Calculated properties

PBEsol on r²SCAN geometries run on added W atom in a-Al3O3N, charge 0, mean over cells' lowest sites (remark: not checked against measurements; a learned potential made the glass) finished: E_sol (ref. bulk W) = 5.48 eV, E_sol (ref. free W atom) = -3.67 eV
r²SCAN-D4/SMD//B3LYP-D4 run on Si-O bond breaking by F⁻(aq) in SiO2 modeled as a SiF3-OSiH3 cluster, 6 further explicit waters, etchant at 1 mol/L, associative path (remark: this method missed its lab check; the change with temperature is unreliable) finished: log10 of the per-bond transition state theory rate in s⁻¹ at 80 °C in 1 M etchant = 8.4
rev-vdW-DF2 run on reaction Ni(CH2CHCH2)Cp(g) + 16 H2O(g) → Ni(s) + 8 CO2(g) + 21 H2(g) (remark: this method missed its lab check, putting depositions too far uphill) finished: ΔEel for the reaction = 6.06 eV, ΔG_rxn (200 °C, each gas at 1 bar) = -3.46 eV, ΔG_rxn (300 °C, each gas at 1 bar) = -4.69 eV, ΔG_rxn (400 °C, each gas at 1 bar) = -5.97 eV
HSE06 ΔSCF run on film of HfO2 on SiO2-covered Si(001), O atom (bonded to 3 Hf at 2.00 to 2.12 Å; 2.6 Å from the defect's centre; 4.5 Å into the amorphous HfO2 from the SiO2/HfO2 interface nearest the channel's upper face) at an O vacancy (charge +2; 3.5 Å into the amorphous HfO2 from the SiO2/HfO2 interface nearest the channel's upper face) in a stack (remark: atoms' shifts narrowly missed their lab check; one small model of the interface; atoms move off their sites; the defect has rebonded away from its first site; a final state kept from drawing electrons into an empty level; includes this model's interface dipole) finished: ΔEB(O 1s) relative to the average inside the defect-free amorphous SiO2 on the upper channel surface = -1.38 eV
ωB97M-V//ωB97X-D3(BJ) run on the gas-phase ligand exchange RuOF4 + BCl3 → RuOClF3 + BCl2F (remark: not checked against measurements; part of the path wasn't followed, so the barrier may be higher) finished: enthalpic barrier at 298 K from infinitely separated reactants along the singlet reaction path = 16.2 kJ/mol
TASK run on interstitial H near the interface of amorphous HfO2 on amorphous Al2O3, 2.7 Å into the amorphous HfO2 from interface 1, bonded to 1 O at charge +1, bonded to 2 Hf at charge -1 (remark: one site in one model; includes a wider rearrangement of the stack; the H stays a proton, with its electrons on the stack's own atoms; its depth differs with its charge; the same calculation in HSE06 missed its lab check) finished: effective U for charge state 0 = -3.38 eV
r²SCAN-D4/SMD//B3LYP-D4 run on aqueous cleavage of the Si-O bond of Si(OSiH3)2(CH3)-OSiH3 (a cluster model of a low-k organosilicate) by water (helped by acetic acid), 3 further explicit waters, etchant at 1 mol/L, associative path (remark: this method missed its lab check; in ωB97M-V/SMD it lies below a neighboring minimum, so is no barrier from that side) finished: ΔG‡(TS1) vs. separated reactants (Si–O formation, 25 °C) = 77.2 kJ/mol
HSE06-D3(BJ) on r²SCAN+rVV10 geometries run on MgCl2 bilayer with antiparallel layers shifting laterally from AbC AcB to AbC BaC stacking order, sites lettered from the bottom, anions in capitals (remark: not checked against measurements) finished: change in the electrostatic potential offset (upper vacuum plateau minus lower) = 19.1 mV, switchable 2D polarization (half the absolute change in out-of-plane dipole moment per unit area) = 0.084 pC/m
r²SCAN+rVV10//rev-vdW-DF2 run on HCOOH(ads) → HCOO(ads) + H(ads) on Ru(10-15) with 1.2 nm⁻² of preadsorbed 2,3-dimethylbutadiene, 1.69 nm² cell, dmbd: 2,3-dimethylbutadiene (remark: not checked against measurements; an adsorbed state may be short-lived) finished: ΔrE for separately adsorbed species = -1.35 eV
RPBE//rev-vdW-DF2 run on Al/Ru-terminated RuAl(110): AlH2(N(CH3)2)* -> AlH(N(CH3)2)* + H* (remark: the top lies below the separated reactants or products) finished: barrier height from the adsorbed reactant to the transition state = 0.05 eV, ETS relative to the gas-phase reactant = -3.11 eV
RPBE ΔSCF on r²SCAN+rVV10 geometries run on Pt(111) (clean surface), F atom (bonded to Pt of the surface) of adsorbed atomic F, coverage 0.94 per nm² (remark: its lab check passed, but had no case like this) finished: F 1s core-level binding energy relative to EF (calibrated against one experimental peak) = 681.46 eV
PBE0-D3(BJ) on a saddle from the learned potential OrbMol-v2 run on gas-phase reaction Rh[MeC(NMe)2](CO)2 + Br → Rh(CH3NC(CH3)NCH2)(CO)2 + HBr, Me-amd: N,N'-dimethylacetamidinate (remark: not checked against measurements; DFT didn't confirm this saddle) finished: doublet transition-state energy without ZPE, relative to the free reactants = -52.5 kJ/mol
ωB97X-D3(BJ) run on gas-phase TS for protolytic formation of GeCl2F2 from GeCl3F and HF with release of HCl, singlet path finished: Ge-Cl distance (breaking bond) = 2.45 Å, Mayer bond index of the breaking Ge···Cl bond = 0.61, H-F distance (breaking bond) = 1.12 Å, Mayer bond index of the breaking H···F bond = 0.50, incipient Ge–F bond distance = 1.93 Å, Mayer's bond order for the nascent germanium-fluorine bond = 0.54
DFT-r2SCAN run on non-crystalline In-Zn oxide of metal composition In:Zn = 5:1, O atom (bonded to 2 In and 2 Zn; 2.66 Å from the defect) at interstitial H (charge -1; as H on metal; nearest metals In at 1.9 Å, In at 2.0 Å, In at 2.9 Å, Zn at 3.1 Å and Zn at 3.4 Å) (remark: such values missed their lab check; a learned potential made the glass; usually not the lowest form at this charge) finished: ¹⁷O C_Q = -1.88 MHz, EFG asymmetry parameter η = 0.70
DFT-PBEsol run on hydroxylated m-HfO2(-111) with 2.3 terminal and 2.3 bridging OH groups per nm², band of the C-C stretch of CH2 bonded to C and Si (mixed with the C-C stretch of CH3 bonded to C; rock of CH3 bonded to C; the lower in wavenumber of 2 such; one mode per cell) at the reacting site after the step O-H* + Si(nPr)Cl3 → O-Si(nPr)Cl2* + HCl, 1.3 nm² cell (remark: not checked against measurements; the product may have lower forms; rough, from few k-points) finished: absolute IR intensity A per cell (E ∥ surface, both directions summed) = 24 km/mol
ωB97X-D3(BJ) run on product complex of the gas-phase reaction MoH2Cp2 + Si(NH2)4 → MoH2(NH2)Cp + Si(NH2)3(cyclo[CHCHCHCHCH]), singlet; second reactant: a molecular model of an amino group; surface modeled: silicon nitride finished: Mo–C distance (bond broken in the reaction) = 3.95 Å, Mayer bond order of the reaction's scissile Mo–C bond = 0.00, Si–N distance (bond broken in the reaction) = 3.70 Å, Mayer bond order of the reaction's scissile Si–N bond = 0.00, r_Mo–N (bond formed during the reaction) = 1.97 Å, MBO of the Mo–N bond that forms in the reaction = 1.06
RPBE on rescaled r²SCAN geometries run on Cu (copper) (Fm-3m, No. 225), brittle cleavage along a (111) sheet of S solutes occupying Cu lattice sites, 6.03 S per nm² or 1 per 3 primitive cells of the plane, neutral cell, cut between atomic planes 2.06 Å apart (remark: not checked against measurements) finished: change in rigid work of separation per S atom relative to the pure crystal = -1.18 eV, peak cohesive stress in unrelaxed cleavage, approximated by the stress at r2SCAN's peak-stress opening = 9.88 GPa, relative change in peak traction compared with the pure crystal, estimated at the r2SCAN peak opening = -42.9 %
DFT-r2SCAN run on N at the coincidence interface of Cu(111) with Ti(0001), one solute atom per 0.66 nm², matched at 4:3 surface cells, rotated by 30°, Ti strained by -0.6% and -0.6% (remark: this method missed its lab check; an idealized interface, with no sites tried inside the Ti; a lower, rearranged form isn't counted; the conductor would break within itself first) finished: Δ(2γ_int) per solute atom in the Rice-Wang model, solute on the Ti fracture surface (negative = embrittling) = -0.94 eV, change in the Griffith work of interfacial separation due to the solute (solute on the Ti fracture surface) = -0.23 J m⁻²
B3LYP-D4/C-PCM run on splitting of SiH2(OH)-GeH3 (model cluster for SiGe) at its Si–Ge bond by the OH⁻ anion together with the N(CH3)4⁺ cation in aqueous medium, 3 further explicit waters, etchant at 1 mol/L, its parts already together, associative path (remark: this method missed its lab check; ωB97M-V's barriers for Ge and SiGe are far above those from measured etch rates) finished: Gibbs free energy increase at 25 °C between the two points that define the ωB97M-V barrier = 63.2 kJ/mol
r²SCAN+rVV10 run on CF2 on a GaN(0001) slab with 75% as many F as top Ga atoms, coverage 0.95 per nm², intact (remark: the slab has an unscreened polarization field; a bond of the surface opens) finished: surface deformation energy = 1.89 eV, adsorbate deformation energy = 0.84 eV, adsorbate-surface interaction energy relative to the deformed fragments = -5.01 eV, adsorption energy contribution from nonlocal vdW correlation = -0.32 eV, change in vibrational zero-point energy (ZPE) due to adsorption = 0.10 eV, ω_max of the adsorbate (harmonic) = 1202 1/cm
rev-vdW-DF2 run on dissociation of adsorbed cyclo[C(CH2CH3)(SiCl)CHCHCHCH] into adsorbed EtCp and SiCl on the Co/Si-terminated (110) surface of CoSi2 (remark: this method missed its lab check) finished: barrier height from the adsorbed reactant to the transition state = 0.70 eV
r²SCAN molecular dynamics run on AlAs (aluminum arsenide) (F-43m, No. 216), As PKA, bonded to 4 Al, 144-atom cell at 0 K, kicked about 3° off [100], 52° from pointing at a bonded neighbour, on a line that passes 1.9 Å from the Al atom 4.3 Å ahead (remark: not checked against measurements; from the kinematics of one head-on collision with a free atom) finished: threshold Xe ion energy for any lasting displacement damage = 13.5 eV, threshold electron energy for any lasting knock-on damage = 324 keV
r²SCAN-D4//ωB97X-D3(BJ) run on the gas-phase protolysis Ti(N(CH3)2)2Cl2 + CH3OH → Ti(N(CH3)2)(CH3O)Cl2 + HN(CH3)2 (remark: the same calculation in ωB97M-V missed its lab check on activation energies) finished: enthalpic barrier at 298 K from infinitely separated reactants along the singlet reaction path = -14.6 kJ/mol
HSE06 on r²SCAN geometries run on amorphous In-Zn oxide (In:Zn = 2:1), In atom (bonded to 5 O; to 6 O without the defect; 2.46 Å from the defect) at an O vacancy holding one H (charge +1; as H on metal; the missing O was bonded to 3 In and 1 Zn; nearest metals In at 2.1 Å, In at 2.2 Å, In at 2.5 Å, Zn at 2.7 Å and In at 3.6 Å) (remark: such values missed their lab check, which had only other elements; a learned potential made the glass; includes a lasting rearrangement of the glass; the sign means little, as η is near 1) finished: ¹¹⁵In quadrupolar coupling constant C_Q = -211 MHz